Calculated properties

Compound	Case	Theory	Remark	Result
amorphous indium-gallium oxide (1:1 In:Ga)	O atom (bonded to 2 In and 1 Ga; 3.10 Å from the defect) at an O vacancy holding two H (charge 0; as two H on metals; the missing O was bonded to 3 Ga; nearest metals Ga at 1.6 Å, Ga at 2.1 Å, Ga at 2.4 Å, In at 3.3 Å and Ga at 3.4 Å)	r2SCAN	such values missed their lab check; a learned potential made the glass; includes a lasting rearrangement of the glass	¹⁷O QCC (C_Q) 5.15 MHz; η (EFG) 0.70
amorphous indium-gallium oxide (1:2 In:Ga)	O atom (bonded to 3 Ga at 1.84 to 2.04 Å), defect-free, quenched sample 8	r2SCAN	such values missed their lab check; a learned potential made the glass	¹⁷O QCC (C_Q) 4.13 MHz; η (EFG) 0.69
amorphous Ga-Zn oxide (Ga:Zn = 1:2)	O atom (bonded to 3 Zn; 3.74 Å from the defect) at interstitial H (charge -1; as a hydroxyl; nearest metals Ga at 2.4 Å, Zn at 2.4 Å, Zn at 2.5 Å, Zn at 2.6 Å and Zn at 2.7 Å)	r2SCAN	such values missed their lab check; a learned potential made the glass; metals trap two of the electrons, and in HSE06 such forms are almost never as stable as charge +1	¹⁷O QCC (C_Q) 4.64 MHz; η (EFG) 0.35
amorphous mixed oxide of indium, gallium and zinc in the atomic proportions 4:1:1	O atom (bonded to 2 In and 1 Zn; to 2 In and 1 Ga without the defect; 1.54 Å from the defect) at an O vacancy (charge +2; the missing O was bonded to 2 In and 1 Zn; nearest metals Zn at 1.9 Å, In at 1.9 Å, In at 2.3 Å, In at 3.1 Å and In at 3.2 Å)	HSE06 on r²SCAN geometries	such values missed their lab check; a learned potential made the glass; the sign means little, as η is near 1	¹⁷O QCC (C_Q) 5.35 MHz
amorphous indium-gallium oxide (2:1 In:Ga)	O atom (bonded to 4 In; 3.90 Å from the defect) at interstitial H (charge +1; as a hydroxyl; nearest metals In at 2.5 Å, In at 2.6 Å, Ga at 2.6 Å, In at 3.0 Å and In at 3.3 Å)	LAK on r²SCAN geometries	such values missed their lab check; a learned potential made the glass	¹⁷O QCC (C_Q) 1.84 MHz
amorphous mixed oxide of indium, gallium and zinc in the atomic proportions 2:1:3	O atom (bonded to 3 In and 1 Zn; 3.16 Å from the defect) at interstitial H (charge +1; as a hydroxyl; nearest metals Zn at 2.4 Å, Zn at 2.4 Å, In at 2.5 Å, In at 2.6 Å and In at 2.7 Å)	HSE06 on r²SCAN geometries	such values missed their lab check; a learned potential made the glass	¹⁷O QCC (C_Q) 2.66 MHz
amorphous gallium-zinc oxide (1:5 Ga:Zn)	O atom (bonded to 2 Ga and 2 Zn; to 2 Ga and 1 Zn without the defect; 3.11 Å from the defect) at interstitial H (charge +1; as a hydroxyl; nearest metals Zn at 2.5 Å, Zn at 2.5 Å, Ga at 2.7 Å, Zn at 2.9 Å and Zn at 3.3 Å)	r2SCAN	such values missed their lab check; a learned potential made the glass	¹⁷O QCC (C_Q) -3.64 MHz; η (EFG) 0.79
amorphous indium-zinc oxide (1:2 In:Zn)	O atom (bonded to 1 In and 3 Zn at 1.92 to 2.10 Å), defect-free, quenched sample 4	HSE06 on r²SCAN geometries	such values missed their lab check; a learned potential made the glass	¹⁷O QCC (C_Q) 2.35 MHz
amorphous mixed oxide of indium, gallium and zinc in the atomic proportions 1:4:1	O atom (bonded to 3 Ga; 2.33 Å from the defect) at interstitial H (charge -1; as H on metal; nearest metals Ga at 1.8 Å, In at 1.9 Å, Ga at 2.2 Å, Ga at 3.2 Å and Ga at 3.3 Å)	HSE06 on r²SCAN geometries	such values missed their lab check; a learned potential made the glass; usually not the lowest form at this charge; includes a lasting rearrangement of the glass	¹⁷O QCC (C_Q) 5.75 MHz
amorphous In-Ga-Zn oxide (In:Ga:Zn = 2:3:1)	O atom (bonded to 1 In and 2 Ga at 1.86 to 2.23 Å), defect-free, quenched sample 6	HSE06 on r²SCAN geometries	such values missed their lab check; a learned potential made the glass	¹⁷O QCC (C_Q) 5.43 MHz
amorphous gallium-zinc oxide (2:1 Ga:Zn)	O atom (bonded to 3 Ga at 1.88 to 1.91 Å), defect-free, quenched sample 8	HSE06 on r²SCAN geometries	such values missed their lab check; a learned potential made the glass	¹⁷O QCC (C_Q) 5.46 MHz
amorphous indium-zinc oxide (2:1 In:Zn)	O atom (bonded to 2 In and 2 Zn at 1.93 to 2.32 Å), defect-free, quenched sample 7	r2SCAN	such values missed their lab check; a learned potential made the glass	¹⁷O QCC (C_Q) -3.41 MHz; η (EFG) 0.48
amorphous mixed oxide of indium, gallium and zinc in the atomic proportions 2:1:2	O atom (bonded to 3 In and 1 Zn; 3.00 Å from the defect) at an O vacancy (charge +2; the missing O was bonded to 1 In, 1 Ga and 2 Zn; nearest metals Ga at 2.1 Å, Zn at 2.4 Å, In at 2.6 Å, Zn at 2.8 Å and In at 3.1 Å)	LAK on r²SCAN geometries	such values missed their lab check; a learned potential made the glass; includes a lasting rearrangement of the glass	¹⁷O QCC (C_Q) 3.54 MHz
amorphous mixed oxide of indium, gallium and zinc in the atomic proportions 3:2:1	O atom (bonded to 3 In and 1 Zn at 2.09 to 2.32 Å), defect-free, quenched sample 4	HSE06 on r²SCAN geometries	such values missed their lab check; a learned potential made the glass; the sign means little, as η is near 1	¹⁷O QCC (C_Q) 3.34 MHz
amorphous mixed oxide of indium, gallium and zinc in the atomic proportions 10:1:1	O atom (bonded to 4 In; 3.37 Å from the defect) (the higher in coupling of 2 such) at an O vacancy (charge +2; the missing O was bonded to 2 In and 1 Zn; nearest metals In at 2.4 Å, Zn at 2.5 Å, In at 2.6 Å, In at 3.3 Å and In at 3.6 Å)	HSE06 on r²SCAN geometries	such values missed their lab check; a learned potential made the glass; the structure isn't a minimum in HSE06; includes a lasting rearrangement of the glass	¹⁷O QCC (C_Q) 2.05 MHz
amorphous gallium-zinc oxide (1:1 Ga:Zn)	O atom (bonded to 3 Ga at 1.84 to 1.98 Å), defect-free, quenched sample 4	HSE06 on r²SCAN geometries	such values missed their lab check; a learned potential made the glass	¹⁷O QCC (C_Q) 5.29 MHz
amorphous mixed oxide of indium, gallium and zinc in the atomic proportions 1:1:4	O atom (neighbours Zn at 1.99 Å (which has 4 O), In at 2.14 Å (6 O), In at 2.21 Å (5 O), In at 2.44 Å (6 O); 2.55 Å from the defect) at an O vacancy holding one H (charge -1; as H on metal; the missing O was bonded to 1 In and 2 Zn; nearest metals Zn at 1.6 Å, Zn at 1.8 Å, In at 1.8 Å, In at 2.8 Å and Zn at 2.8 Å)	HSE06 on r²SCAN geometries	such values missed their lab check; a learned potential made the glass; metals trap two of the electrons, and in HSE06 such forms are almost never as stable as charge +1	¹⁷O QCC (C_Q) 1.58 MHz; η (EFG) 0.41
glassy InGaZnO4	O atom (bonded to 1 In, 1 Ga and 1 Zn; 2.58 Å from the defect) at an O vacancy holding one H (charge -1; as H on metal; the missing O was bonded to 3 In and 1 Zn; nearest metals In at 2.1 Å, In at 2.1 Å, In at 2.4 Å, Zn at 2.4 Å and Zn at 3.0 Å)	LAK on r²SCAN geometries	such values missed their lab check; a learned potential made the glass; it may ionize in a larger cell; metals trap two of the electrons, and in HSE06 such forms are almost never as stable as charge +1	¹⁷O QCC (C_Q) 4.26 MHz
amorphous In2O3	O atom (bonded to 4 In; 3.98 Å from the defect) at an O vacancy holding one H (charge +1; as H on metal; the missing O was bonded to 4 In; nearest metals In at 2.3 Å, In at 2.4 Å, In at 2.5 Å, In at 2.5 Å and In at 3.0 Å)	LAK on r²SCAN geometries	such values missed their lab check; a learned potential made the glass	¹⁷O QCC (C_Q) 1.91 MHz
amorphous indium-gallium oxide (1:5 In:Ga)	O atom (bonded to 3 Ga at 1.81 to 1.90 Å), defect-free, quenched sample 5	r2SCAN	such values missed their lab check; a learned potential made the glass	¹⁷O QCC (C_Q) 5.84 MHz; η (EFG) 0.08
amorphous mixed oxide of indium, gallium and zinc in the atomic proportions 1:2:1	O atom (bonded to 2 In, 1 Ga and 1 Zn; 2.96 Å from the defect) at an O vacancy with one H 3.9 Å away (charge -1; as H on metal; the missing O was bonded to 1 In and 2 Ga; the metals nearest to the vacant site are In at 1.4 Å, Ga at 1.7 Å, Zn at 2.2 Å, Ga at 2.8 Å and Zn at 3.6 Å)	r2SCAN	such values missed their lab check; a learned potential made the glass; metals trap two of the electrons, and in HSE06 such forms are almost never as stable as charge +1; the sign means little, as η is near 1	¹⁷O QCC (C_Q) -2.48 MHz; η (EFG) 0.98
amorphous In-Ga-Zn oxide (In:Ga:Zn = 1:3:6)	O atom (bonded to 1 In, 1 Ga and 2 Zn; 3.69 Å from the defect) at interstitial H (charge +1; as a hydroxyl; nearest metals Ga at 2.4 Å, Ga at 2.5 Å, Zn at 2.6 Å, Zn at 2.7 Å and Ga at 2.9 Å)	r2SCAN	such values missed their lab check; a learned potential made the glass	¹⁷O QCC (C_Q) 4.91 MHz; η (EFG) 0.50
amorphous indium-zinc oxide (5:1 In:Zn)	O atom (bonded to 3 In at 2.07 to 2.20 Å), defect-free, quenched sample 7	r2SCAN	such values missed their lab check; a learned potential made the glass; the sign means little, as η is near 1	¹⁷O QCC (C_Q) 3.28 MHz; η (EFG) 0.95
glassy Ga2O3	O atom (bonded to 3 Ga; 3.46 Å from the defect) at an O vacancy (charge +2; the missing O was bonded to 3 Ga; nearest metals Ga at 2.3 Å, Ga at 2.3 Å, Ga at 2.5 Å, Ga at 3.1 Å and Ga at 3.1 Å)	HSE06 on r²SCAN geometries	such values missed their lab check; a learned potential made the glass	¹⁷O QCC (C_Q) 6.48 MHz